First-principles data

K on Ga's site in wurtzite GaN (P63mc) was studied in HSE, where its nearest-neighbour K–N distance, charge state -2 equals 2.36 Å and its magnitude of the K displacement from its lattice site for defect charge -2 equals 0.24 Å.